First-principles data

Zr3TaCo8(01-18) surface in R3m; DFT (r2SCAN); γ_surf: 2.49 J m-2